DFT results

When B on Hf's site in monoclinic HfO2 (P21/c) (charge +1, spin 1, about C1 symmetry) is calculated with hybrid DFT (HSE06) (remark: a lower, rearranged state exists), the net spin on all the B atoms is 0.00 electrons, the net spin on all the Hf atoms is -0.06 electrons and the net spin on all the O atoms is 2.06 electrons. When an interstitial B atom (Bᵢ) in 4H-SiC (4H stacking, Q = 0 e, electron spin 1/2, symmetry ≈ Cs) is calculated with PBEsol on HSE06 geometries (remark: this charge is never the stable one), the net spin on all the B atoms is 0.08 electrons, the net spin on all the C atoms is 0.58 electrons and the net spin on all the Si atoms is 0.34 electrons.